| crystal | space group | system | functional | result |
|---|---|---|---|---|
| CNNaO | R3m | (0001) in-plane biaxial strain of +1% | GGA-PBE | hole effective mass m_h* harmonically averaged over directions 2.462 mₑ |
| Ge2STe | R3m | +1.5% biaxial strain in the (0001) plane, other dimensions held | LDA | hole effective mass m_h* harmonically averaged over directions 0.128 mₑ; total energy per atom referenced to zero strain 4.591 meV per atom; mean in-plane normal stress in the tension-positive convention 2.140 GPa |